Within PBEsol + spin-orbit coupling, InTa₂Ti₂ (space group I4/mmm) is found to have a plasma energy of 4.4 eV, a root mean square Fermi speed of 0.37 ×10⁶ m/s, a states of both spins at Fermi level of 0.94 per eV per atom, an electron phonon coupling lambda of 0.51, a transport electron phonon coupling of 0.51 and a phonon energy below which half of the transport coupling lies of 15 meV. titanium diarsenide (space group Pnnm) was studied in r2SCAN, where its plasma energy equals 1.7 eV, its root mean square Fermi speed equals 0.35 ×10⁶ m/s, its states of both spins at Fermi level equals 0.15 per eV per atom, its electron phonon coupling lambda equals 0.19, its transport electron phonon coupling equals 0.20 and its phonon energy below which half of the transport coupling lies equals 20 meV. CaIr2Si2 (space group I4/mmm) was studied in PBEsol + spin-orbit coupling, where its plasma energy equals 4.3 eV, its root mean square Fermi speed equals 0.66 ×10⁶ m/s, its states of both spins at Fermi level equals 0.28 per eV per atom, its electron phonon coupling lambda equals 0.21, its transport electron phonon coupling equals 0.22 and its phonon energy below which half of the transport coupling lies equals 19 meV. A15 OsMo₃ (space group Pm3̄n) was studied in PBEsol + spin-orbit coupling, where its plasma energy equals 4.6 eV, its root mean square Fermi speed equals 0.36 ×10⁶ m/s, its coupling weighted logarithmic mean phonon energy equals 14 meV, its coupling weighted root mean square phonon energy equals 17 meV, its lambda times mean square phonon energy equals 380 meV² and its phonon energy below which half of lambda lies equals 13 meV. Within r2SCAN, ZrGeTe (space group P4/nmm) is found to have a plasma energy (a) of 4.1 eV and a plasma energy (c) of 1.2 eV. NiYC (space group P4₂/mmc) was studied in r2SCAN, where its plasma energy (a) equals 4.4 eV and its plasma energy (c) equals 1.1 eV. IrNb₃ (space group Pm3̄n) was studied in PBEsol + spin-orbit coupling, where its plasma energy equals 3.8 eV, its root mean square Fermi speed equals 0.33 ×10⁶ m/s, its coupling weighted logarithmic mean phonon energy equals 18 meV, its coupling weighted root mean square phonon energy equals 20 meV, its lambda times mean square phonon energy equals 310 meV² and its phonon energy below which half of lambda lies equals 18 meV. YTe3 (space group Cmcm) was studied in PBEsol + spin-orbit coupling, where its plasma energy (a) equals 7.0 eV, its plasma energy (b) equals 0.46 eV and its plasma energy (c) equals 7.0 eV. Within r2SCAN, CuSr₂Ge₃ (space group Fmmm) is found to have a plasma energy (a) of 1.9 eV, a plasma energy (b) of 1.4 eV and a plasma energy (c) of 1.8 eV. Bi₂CoHf₆ (space group P6̄2m) was studied in r2SCAN, where its plasma energy (a) equals 1.7 eV and its plasma energy (c) equals 5.2 eV. Sc₃BiTe₂ (space group I4/mmm) was studied in r2SCAN, where its plasma energy equals 4.3 eV, its root mean square Fermi speed equals 0.54 ×10⁶ m/s, its coupling weighted logarithmic mean phonon energy equals 12 meV, its coupling weighted root mean square phonon energy equals 14 meV, its lambda times mean square phonon energy equals 110 meV² and its phonon energy below which half of lambda lies equals 12 meV. Within r2SCAN, Ca2AgSi3 (space group Fmmm) is found to have a plasma energy of 1.9 eV, a root mean square Fermi speed of 0.49 ×10⁶ m/s, a states of both spins at Fermi level of 0.13 per eV per atom, an electron phonon coupling lambda of 0.14, a transport electron phonon coupling of 0.16 and a phonon energy below which half of the transport coupling lies of 18 meV.